[PBE0-D3(BJ)//ωB97X-D3(BJ)] dissociative electron attachment to gas-phase CuClBr yielding Cl⁻ and CuBr (remark: not checked against measurements; the double hybrid and the other functionals disagree): thermochemical reaction threshold ΔE(0 K) = -0.77 eV
[B2GP-PLYP-D3(BJ)//ωB97X-D3(BJ)] the gas-phase dissociative ionization e⁻ + In(SiH3)2 → In(SiH3)⁺ + SiH3 + 2 e⁻ (remark: not checked against measurements): thermochemical reaction threshold ΔE(0 K) = 8.31 eV
[B2GP-PLYP-D3(BJ)//ωB97X-D3(BJ)] dissociative (e,2e) reaction of gas-phase TaBr yielding Ta⁺ and atomic Br (remark: not checked against measurements; a ground state's spin is unsure; spin-contaminated; an atom's spin-orbit lowering may be too small): thermochemical reaction threshold ΔE(0 K) = 11.20 eV
[CCSD(T)//ωB97X-D3(BJ)] gas-phase ion-pair formation e⁻ + ZrCl3(NHMe) → ZrCl2(NHMe)⁺ + Cl⁻ + e⁻ (remark: not checked against measurements): thermochemical reaction threshold ΔE(0 K) = 8.42 eV
[CCSD(T)//ωB97X-D3(BJ)] the gas-phase dissociative ionization e⁻ + CH2SiMe3 → CH3Si(CH2)CH3 + CH3⁺ + 2 e⁻, parent molecule: trimethylsilylmethyl radical (remark: not checked against measurements): thermochemical reaction threshold ΔE(0 K) = 12.07 eV
[r2SCAN-D4//ωB97X-D3(BJ)] gas-phase ion-pair formation e⁻ + InMe3(thf) → InMe3⁻ + THF⁺ + e⁻, thf: tetrahydrofuran (remark: not checked against measurements): thermochemical reaction threshold ΔE(0 K) = 9.16 eV
[CCSD(T)//ωB97X-D3(BJ)] the gas-phase dissociative ionization e⁻ + ZnF2 → ZnF + F⁺ + 2 e⁻ (remark: not checked against measurements): thermochemical reaction threshold ΔE(0 K) = 22.58 eV
[PBE0-D3(BJ)//ωB97X-D3(BJ)] O-loss channel forming W(OH)2⁻ in DEA to gaseous WO(OH)2 (remark: not checked against measurements): thermochemical reaction threshold ΔE(0 K) = 7.02 eV
[PBE0-D3(BJ)//ωB97X-D3(BJ)] the gas-phase dissociative electron attachment e⁻ + MoCl2Br3 → MoCl2Br2⁻ + Br (remark: not checked against measurements): thermochemical reaction threshold ΔE(0 K) = -1.51 eV
[ωB97M-V//ωB97X-D3(BJ)] reaction Re(O)H(g) + e⁻ → ReO⁺(g) + H(g) + 2e⁻ (remark: not checked against measurements; a ground state's spin is unsure): thermochemical reaction threshold ΔE(0 K) = 11.87 eV
[B2GP-PLYP-D3(BJ)//ωB97X-D3(BJ)] the gas-phase dissociative electron attachment e⁻ + GeH(NH2) → GeH⁻ + NH2 (remark: not checked against measurements): thermochemical reaction threshold ΔE(0 K) = 2.68 eV
[ωB97M-V//ωB97X-D3(BJ)] gas-phase dissociative electron attachment e⁻ + SiMe3(NC4H8) → SiMe2(NC4H8)⁻ + CH3, ligand: pyrrolidino (remark: not checked against measurements): thermochemical reaction threshold ΔE(0 K) = 3.03 eV
[r2SCAN-D4//ωB97X-D3(BJ)] the gas-phase dissociative ionization e⁻ + C2H3 → C2H2⁺ + H + 2 e⁻, parent molecule: vinyl radical (remark: not checked against measurements): thermochemical reaction threshold ΔE(0 K) = 12.91 eV
[ωB97M-V//ωB97X-D3(BJ)] gas-phase ion-pair formation e⁻ + ScH(vinyl)2 → Sc(vinyl)2⁺ + H⁻ + e⁻ (remark: not checked against measurements): thermochemical reaction threshold ΔE(0 K) = 7.98 eV
[PBE0-D3(BJ)//ωB97X-D3(BJ)] reaction WF3(OH)(g) + e⁻ → WF2(OH)⁺(g) + F(g) + 2e⁻ (remark: not checked against measurements; a ground state's spin is unsure): thermochemical reaction threshold ΔE(0 K) = 13.01 eV
[CCSD(T)//ωB97X-D3(BJ)] the gas-phase dissociative electron attachment e⁻ + SiH(OH)3 → SiH(OH)2 + OH⁻ (remark: not checked against measurements): thermochemical reaction threshold ΔE(0 K) = 4.06 eV
[r2SCAN-D4//ωB97X-D3(BJ)] gas-phase dissociative ionization e⁻ + Ge(OH)(OtBu) → Ge(OtBu) + OH⁺ + 2 e⁻ (remark: not checked against measurements): thermochemical reaction threshold ΔE(0 K) = 17.41 eV
[B2GP-PLYP-D3(BJ)//ωB97X-D3(BJ)] the gas-phase dissociative electron attachment e⁻ + PCl2(OiPr) → PCl2⁻ + OiPr (remark: not checked against measurements): thermochemical reaction threshold ΔE(0 K) = 2.31 eV
[PBE0-D3(BJ)//ωB97X-D3(BJ)] gas-phase dissociative ionization e⁻ + CoCp(CNMe) → Co(CNMe) + Cp⁺ + 2 e⁻, CNMe: methyl isocyanide (remark: not checked against measurements): thermochemical reaction threshold ΔE(0 K) = 12.05 eV
[ωB97M-V//ωB97X-D3(BJ)] gas-phase ion-pair formation e⁻ + GaH2(NMe3) → GaH2⁻ + NMe3⁺ + e⁻ (remark: not checked against measurements): thermochemical reaction threshold ΔE(0 K) = 7.43 eV
[B2GP-PLYP-D3(BJ)//ωB97X-D3(BJ)] the gas-phase dissociative electron attachment e⁻ + SbH2(tBu) → SbH(tBu)⁻ + H (remark: not checked against measurements): thermochemical reaction threshold ΔE(0 K) = 1.57 eV
[B2GP-PLYP-D3(BJ)//ωB97X-D3(BJ)] gas-phase dissociative ionization e⁻ + ZnCl2(NHMe2) → ZnCl2⁺ + HNMe2 + 2 e⁻ (remark: not checked against measurements): thermochemical reaction threshold ΔE(0 K) = 12.80 eV
[PBE0-D3(BJ)//ωB97X-D3(BJ)] the gas-phase dissociative ionization e⁻ + MgCl(NHMe) → Mg(NHMe) + Cl⁺ + 2 e⁻ (remark: not checked against measurements): thermochemical reaction threshold ΔE(0 K) = 17.67 eV
[r2SCAN-D4//ωB97X-D3(BJ)] gas-phase dissociative ionization e⁻ + GeMe3(Me-amd) → GeMe3⁺ + Me-amd + 2 e⁻, Me-amd: N,N'-dimethylacetamidinato (remark: not checked against measurements): thermochemical reaction threshold ΔE(0 K) = 9.46 eV